{"compound": "Na2 S3 Se1 Si1 Sr1", "space_group": "Cm", "method": "DFT (PBEsol)", "bulk modulus B0 [GPa]": 28}
{"compound": "Nb3 Ti1", "space_group": "Fm-3m", "system": "keeping the TiW3 lattice", "method": "r²SCAN-L", "DOS near EF (about ±0.2 eV) [states/eV per atom]": 1.675, "Fermi velocity averaged over the Fermi surface [10⁵ m/s]": 4.317}
{"compound": "SrCaAuZn", "space_group": "Amm2", "method": "DFT (LDA)", "formation energy [eV/atom]": -0.52}
{"compound": "Bi2 In1 Tl1", "space_group": "I-42d", "method": "hybrid DFT (HSE06)", "DOS near EF (about ±0.2 eV) [states/eV per atom]": 0.074}